crystal & system & method & remark & initial-state Zn 1s core-level shift (CLS) from the mean Zn binding energy in the defect-free film [eV] & change in the atom's initial-state Zn 1s binding energy on introducing the defect [eV] \\
\hline
a-GaZnO (Ga:Zn = 1:2) & Zn atom (bonded to 3 O; to 4 O without the defect; 2.05 Å from the defect) at an O vacancy with one H 2.6 Å away (charge -1; as H on metal; the missing O was bonded to 4 Zn; the metals nearest to the vacant site are Zn at 1.5 Å, Zn at 1.6 Å, Zn at 1.8 Å, Zn at 2.1 Å and Zn at 3.5 Å) & DFT (r2SCAN) & not checked against measurements; a learned potential made the glass; metals trap two of the electrons, and in HSE06 such forms are almost never as stable as charge +1; without the cell's charged background, about 0.2 eV higher per unit of positive charge; with the core hole its sign may differ & 0.90 & 0.36 \\
a-GaZnO (Ga:Zn = 1:1) & Zn atom (bonded to 3 O and 1 H; to 4 O without the defect; 1.72 Å from the defect) at an O vacancy holding one H (charge -1; as H on metal; the missing O was bonded to 2 Ga and 1 Zn; nearest metals Ga at 1.2 Å, Ga at 1.8 Å, Zn at 2.1 Å, Ga at 3.4 Å and Ga at 3.7 Å) & DFT (r2SCAN) & not checked against measurements; a learned potential made the glass; metals trap two of the electrons; without the cell's charged background, about 0.2 eV higher per unit of positive charge; with the core hole its sign may differ & 0.63 & 0.68 \\
amorphous In-Ga-Zn-O (In:Ga:Zn = 2:1:3) & Zn atom (bonded to 4 O; 3.98 Å from the defect) (the higher in shift of 2 such) at an O vacancy (charge +2; the missing O was bonded to 3 In and 1 Zn; nearest metals In at 2.2 Å, Zn at 2.4 Å, In at 2.4 Å, In at 2.5 Å and Zn at 2.8 Å) & DFT (r2SCAN) & not checked against measurements; a learned potential made the glass; without the cell's charged background, about 0.2 eV higher per unit of positive charge; with the core hole its sign may differ & 0.52 & -0.07 \\